Computed values

compound	symmetry	system	functional	remark	net spin moment [μB/atom]
LiLa₂FeO₆	#148	-0.75% uniaxial strain along [0001]	DFT-r2SCAN	not the ground state	0.3
PbFCl-type NdSF	-	-	DFT-PBEsol	-	1.0
K₂CuC₂O₆	#43	at 6 GPa	DFT-HSE06	-	0.1
SrFe₂Ga₅	#71	-	HSE12s	-	0.7